Computed values

According to r²SCAN with HSE06 band edges, Er3Si5 on Si(111), with segregated Bi (remark: this method failed its lab check; 4f levels left out) has an electron barrier of 0.05 eV and a hole barrier of 1.07 eV.
According to r2SCAN, HfO$_2$/GaP (remark: a learned potential made the glass; this method failed its lab check) has an insulator density of 8.912 g/cm³ and an insulator's optical permittivity of 4.128.
According to r²SCAN+rVV10, tetragonal Cu$_2$S(101) covered by fcc Pt(100) has a shortest distance across of 2.28 Å and an interface dipole of 0.89 eV.
According to r²SCAN+rVV10, cubic CaF$_2$(111) covered by monoclinic YTaO$_4$(010) has a work of separation of 0.93 J/m², a shortest distance across of 2.25 Å and an interface dipole of 0.95 eV.
At the r²SCAN+rVV10 level, HfO$_2$(010) (Pbca) covered by tetragonal SrCu$_2$O$_2$(100) shows a work of separation of 1.65 J/m² and a shortest distance across of 1.85 Å.
According to r2SCAN, a ScNi$_2$Ga contact to β-Ga$_2$O$_3$(100) has an interface energy of -3.38 J/m².
According to HSE06, C54-TiSi$_2$(311)//Si(111) interface, Zr on Ti site (1.3×10¹⁴ per cm²) (remark: the contact is strongly strained; an idealized interface; the same calculation in r2SCAN failed its lab check) has an energy relative to the main interface site (in place of Ti, in the first atomic layer of C54-TiSi2) of -0.01 eV and an energy relative to the main interface site (in place of Ti, in the interior of C54-TiSi2) of 0.19 eV.
According to r²SCAN+rVV10 with HSE06 band edges, P-3m1 HfS2(0001) on R-3 CaSnO3(0001) has a valence offset (film less substrate) of -0.52 eV and a conduction offset (film less substrate) of -3.48 eV.